Simulation summary

[HSE06+D3] Ca₂TeBr₂ in P3̄m1, trigonal: energy of formation = -2.11 eV/atom
[r2SCAN] PaAuGe in Pnma, orthorhombic: energy of formation = -0.45 eV/atom
[r2SCAN] Li₄SnC₄ in P3̄m1, trigonal: energy of formation = -0.16 eV/atom
[r2SCAN+rVV10] GeSiAs₂ in P6₃mc, hexagonal: energy of formation = -0.05 eV/atom
[r2SCAN+rVV10] KNa₂CoV₂O₈ in P3̄, trigonal: energy of formation = -2.28 eV/atom
[r2SCAN] Hf3Au4Sn4 in I-42m: energy of formation = -0.43 eV/atom
[r2SCAN] AgMg₂InS₄ in Cm, monoclinic: energy of formation = -1.09 eV/atom
[r2SCAN+rVV10] zinc-blende CdTe in F-43m: energy of formation = -0.52 eV/atom; vs measured: formation enthalpy = -22.1 kcal/mol (zincblende)
[r2SCAN] barium tellurite in R3c, rhombohedral: energy of formation = -2.05 eV/atom
[r2SCAN+rVV10] Na₂CaSi₄ in R3̄m, rhombohedral: energy of formation = -0.18 eV/atom
[r2SCAN+rVV10] InTaWAsSe₂ in P3m1, trigonal: energy of formation = -0.47 eV/atom
[r2SCAN+rVV10] TmCuZnS₃ in R3m, rhombohedral: energy of formation = -1.40 eV/atom
[r2SCAN] MgGaAsS in R3m, rhombohedral: energy of formation = -0.97 eV/atom
[r2SCAN+rVV10] arsenic trisulfide in Pna2₁, orthorhombic: energy of formation = -0.16 eV/atom; vs measured: As2S3 (amorphous): formation enthalpy = -0.139 eV/atom (298.15 K)
[r2SCAN+rVV10] Tl₂GaAlTe₄ in I4̄2m, tetragonal: energy of formation = -0.49 eV/atom
[HSE06+D3] Bi₂SnSe₄ in R3̄m, rhombohedral: energy of formation = -0.43 eV/atom